When ZrV17B36 (space group P6/mmm) is calculated with r2SCAN, the mass density is 5.23 g/cm^3, the energy relative to the most stable decomposition products is 25 meV/atom, the cohesive energy is 6.45 eV/atom and the density of states at the Fermi level is 0.40 per eV per atom. We ran r2SCAN on TaRu2 (space group Pnma) and found that its mass density is 14.12 g/cm^3, its energy relative to the most stable decomposition products is 41 meV/atom, its cohesive energy is 7.17 eV/atom and its density of states at the Fermi level is 0.62 per eV per atom. We ran r2SCAN on Mo4Al3B4 (space group Immm) and found that its mass density is 6.71 g/cm^3, its energy relative to the most stable decomposition products is 103 meV/atom, its cohesive energy is 5.66 eV/atom and its density of states at the Fermi level is 0.30 per eV per atom. We ran r2SCAN on La6Mg19Al4 (space group F-43m) and found that its mass density is 3.19 g/cm^3, its energy relative to the most stable decomposition products is 39 meV/atom, its cohesive energy is 2.60 eV/atom and its density of states at the Fermi level is 0.42 per eV per atom. We ran r2SCAN on Cs2Ta3ReO12 (space group P4332) and found that its mass density is 6.97 g/cm^3, its energy relative to the most stable decomposition products is -8 meV/atom and its cohesive energy is 6.43 eV/atom. We ran r2SCAN on K12BaY13BiS25 (space group P1) and found that its mass density is 3.37 g/cm^3, its energy relative to the most stable decomposition products is 47 meV/atom and its cohesive energy is 4.84 eV/atom. When IrPdGa2 (space group Fm-3m) is calculated with r2SCAN, the mass density is 12.78 g/cm^3, the energy relative to the most stable decomposition products is 97 meV/atom, the cohesive energy is 4.68 eV/atom and the density of states at the Fermi level is 0.50 per eV per atom. We ran r2SCAN on Gd25Rh53 (space group R3) and found that its mass density is 11.31 g/cm^3, its energy relative to the most stable decomposition products is 4 meV/atom, its cohesive energy is 5.69 eV/atom and its density of states at the Fermi level is 0.50 per eV per atom. We ran r2SCAN on Ga2(CN2)3 (space group R-3c) and found that its mass density is 3.44 g/cm^3, its energy relative to the most stable decomposition products is 172 meV/atom and its cohesive energy is 5.28 eV/atom. When Pd3Be16Zn5 (space group P-43m) is calculated with r2SCAN, the mass density is 5.60 g/cm^3, the energy relative to the most stable decomposition products is -3 meV/atom, the cohesive energy is 3.59 eV/atom and the density of states at the Fermi level is 0.12 per eV per atom. When mercury (space group R-3m) is calculated with r2SCAN, the mass density is 12.34 g/cm^3, the cohesive energy is 0.46 eV/atom and the density of states at the Fermi level is 0.297 per eV per atom. Experiment gives it a density of 14.26 g/cm³ (solid, single crystal, 227 K) and a cohesive energy of 0.67 eV per atom (solid, 0 K). We ran r2SCAN+rVV10 on K2HgSe2 (space group C2/m) and found that its mass density is 4.27 g/cm^3, its energy relative to the most stable decomposition products is 19 meV/atom and its cohesive energy is 2.58 eV/atom. We ran r2SCAN on PaPt8 (space group I4/mmm) and found that its mass density is 20.08 g/cm^3, its energy relative to the most stable decomposition products is -16 meV/atom, its cohesive energy is 6.31 eV/atom and its density of states at the Fermi level is 0.77 per eV per atom. We ran r2SCAN on Zr2Ag2Al (space group P-3m1) and found that its mass density is 7.23 g/cm^3, its energy relative to the most stable decomposition products is 259 meV/atom, its cohesive energy is 4.15 eV/atom and its density of states at the Fermi level is 0.91 per eV per atom. We ran r2SCAN on Nb2Ni5Cu (space group Pmm2) and found that its mass density is 9.23 g/cm^3, its energy relative to the most stable decomposition products is 13 meV/atom, its cohesive energy is 5.23 eV/atom and its density of states at the Fermi level is 0.45 per eV per atom. We ran r2SCANh on PbLu15W7TcO48 (space group P1) and found that its mass density is 9.63 g/cm^3 and its energy relative to the most stable decomposition products is 21 meV/atom.